| Crystal | Space group | Case | Functional | Directionally averaged hole effective mass (harmonic mean) [m₀] |
|---|---|---|---|---|
| NaBrF | I4/mmm, #139 | - | DFT-PBEsol | 1.153 |
| AgGa4AlSe8 | P-42m, #111 | fixed AgIn4AlSe8 cell | MS2 | 1.543 |